Q: What does r2SCAN meta-GGA give for perovskite CdHfO$_{3}$?
A: The net magnetic moment is 0.00 μB/atom.

Q: What does r2SCAN meta-GGA give for Pb$_{16}$CrZr$_{15}$O$_{48}$ [P1, #1] (remark: the magnetic order is undecided)?
A: The net magnetic moment is 0.03 μB/atom.

Q: What does r2SCAN meta-GGA give for CrBe4Al [P-3m1]?
A: The net magnetic moment is 0.00 μB/atom.

Q: What does r²SCAN+rVV10 give for K2Pb2Te3 [Pnma]?
A: The net magnetic moment is 0.00 μB/atom.